Simulation summary

## (010) triclinic CsLiCdO2 surface [#2], 11.2 Å slab
hybrid DFT (HSE06) results
specific surface energy: 0.46 J m⁻²

## (110) tetragonal ordered Sc0.5In0.25Al0.25N surface [#99], 8.9 Å slab
hybrid DFT (HSE06) results
mean nearest-neighbour (NN) spacing: 2.092 Å
slab thickness between the outermost nuclei: 6.920 Å
min. internuclear distance: 1.982 Å

## IrAl3 [P42/mnm], Fe substituting for Ir, 1 in 8
DFT (r2SCAN) results
energy of substitution: 1.62 eV

## (110) tetragonal SrPdTe surface [#109], 9.4 Å slab
optB88-vdW results
electron affinity χ: 3.41 eV